Computed values

formula & symmetry & theory & remark & highest Γ-point phonon frequency [cm^-1] \\
\hline
Ta$_2$Nb$_3$ & Fmmm & DFT-PBEsol & without LO-TO splitting & 168 \\